Q: What does r2SCAN give for CuLu2RbSe3S (Cmcm)?
A: The a-axis hole mass mh,a is 0.71 m₀, the c-axis hole mass mh,c is 1.1 m₀ and the hole mass along the b-axis is 2.9 m₀.

Task: estimate the r2SCAN+rVV10 result for CaRb6I8 (R-3).
Answer: in-plane (ab) hole effective mass 7.6 m₀

Q: What does r2SCAN+rVV10 give for IrKH2Cl8 (P-1)?
A: The hole mass mh at 5° off the b-axis is 4.1 m₀, the hole eff. mass (7° from ab-plane normal) is 12 m₀ and the m* of holes at 4° from the normal to (100) is 19 m₀.

Q: What does r2SCAN+rVV10 give for C22H13ClN2 (P-1)?
A: The hole mass 5° off [1−10] is 1.2 m₀ and the mh at 18° to [001] is 7.4 m₀.

Q: What does r2SCAN+U give for RaV2P4O14 (P-1)?
A: The hole mass mh at 3° off the b-axis is 2.1 m₀ and the hole eff. mass (19° from ab-plane normal) is 7.5 m₀.

Q: What does r2SCAN+rVV10 give for PuKSe2 (R-3m)?
A: The in-plane (ab) hole effective mass is 0.36 m₀ and the c-axis hole mass mh,c is 3.8 m₀.

Q: What does r2SCAN+U give for FeNi2SbO6 (R3)?
A: The in-plane (ab) hole effective mass is 4.8 m₀ and the c-axis hole mass mh,c is 48 m₀.

Task: estimate the r2SCAN+rVV10 result for NiGa2S4 (P-3m1).
Answer: in-plane (ab) hole effective mass 0.72 m₀

Q: What does r2SCAN give for PaPb2Rb3O6 (P-3m1)?
A: The in-plane (ab) hole effective mass is 2.3 m₀ and the c-axis hole mass mh,c is 1.4 m₀.

Task: estimate the r2SCAN+rVV10 result for Bi4Sr8OF2 (I4/mmm).
Answer: in-plane (ab) hole effective mass 0.29 m₀ and c-axis hole mass mh,c 8.8 m₀

Q: What does r2SCAN+U+rVV10 give for ordered TiI0.5Br0.5Cl (Pmn2_1)?
A: The hole mass along the b-axis is 6.3 m₀ and the a-axis hole mass mh,a is 7.8 m₀.

Task: estimate the r2SCAN+rVV10 result for BaNa2As4 (C2/c).
Answer: mh at 3° to [001] 0.19 m₀, hole mass along the b-axis 0.64 m₀ and m* of holes at 3° from the normal to (100) 1.2 m₀

Task: estimate the r2SCAN result for MoEuO4F (P2_1/c).
Answer: hole eff. mass (18° from ab-plane normal) 10 m₀, hole mass along the b-axis 28 m₀ and valence-band hole effective mass at an angle of 18° to a 35 m₀

Task: estimate the r2SCAN+U result for NiSr2F7 (P2_1/c).
Answer: a-axis hole mass mh,a 2.8 m₀ and hole mass along the b-axis 20 m₀

Q: What does r2SCAN give for Ir2CaO6 (P-31m)?
A: The in-plane (ab) hole effective mass is 3.9 m₀ and the c-axis hole mass mh,c is 13 m₀.

Q: What does r2SCAN+rVV10 give for TlGeAsO4 (P2_1/m)?
A: The hole mass along the b-axis is 1.3 m₀, the valence-band hole effective mass at an angle of 2° to a is 2.7 m₀ and the hole eff. mass (2° from ab-plane normal) is 5.6 m₀.